Computed values

When Ti on C's site in 3C-SiC (space group F-43m) (charge +2, Ti relaxed off the site, like an interstitial beside a vacancy, no free-carrier scattering, 1e20 defects/cm³) is calculated with r2SCAN + T-matrix and Boltzmann transport (remark: this method missed its lab check on dopants that give free carriers; the defect's scattering is probably a little low), the ⟨τph-def⁻¹⟩ at 2 THz is 0.57 ns⁻¹, the ⟨τph-def⁻¹⟩ at 3 THz is 3.7 ns⁻¹, the ⟨τph-def⁻¹⟩ at 4 THz is 19 ns⁻¹, the ⟨τph-def⁻¹⟩ at 6 THz is 250 ns⁻¹, the ⟨τph-def⁻¹⟩ at 8 THz is 260 ns⁻¹ and the ⟨τph-def⁻¹⟩ at 12 THz is 200 ns⁻¹. When gaseous GaMeCl (name: chloro(methyl)gallium) is calculated with ωB97X-D3(BJ), the interatomic distance d(Ga-C) is 1.995 Å, the interatomic distance d(Ga-Cl) is 2.177 Å and the angle subtended at Ga by C and Cl is 114 °. We ran HSE on the gold interstitial (Auᵢ) in alpha-NbO₂ (space group I4₁/a) (remark: this charge state isn't settled) and found that its Au–O nearest-neighbour bond length for charge +3 is 2.01 Å, its Au–O nearest-neighbour bond length for charge +2 is 1.99 Å and its Au–O nearest-neighbour bond length for charge +1 is 2.00 Å. When an O atom (bonded to O, and to Ru of the surface) of intact adsorbed O2 on pristine Ru(0001) (coverage 0.99 per nm²) is calculated with RPBE ΔSCF on r2SCAN+rVV10 geometries (remark: not checked against measurements; at best metastable, as a reacted form is lower), the XPS chemical shift of O 1s vs. O bonded to 2 H in H₂O(g) (adsorbate-free surface work function added) is -4.69 eV.